Calculated properties

- amorphous InGaZnO₄ (a-InGaZnO₄), H atom (neighbours In at 1.78 Å (which has 5 O), In at 2.31 Å (5 O); nearest O at 2.51 and 2.66 Å) at an O vacancy holding one H (charge +1; as H on metal; the missing O was bonded to 1 In, 1 Ga and 1 Zn; nearest metals In at 1.9 Å, Ga at 2.3 Å, Zn at 2.4 Å, In at 2.8 Å and In at 3.4 Å): DFT (r2SCAN) (remark: such values missed their lab check, which had only other elements; a learned potential made the glass) ²H QCC (C_Q) 0.052 MHz, EFG tensor asymmetry 0.32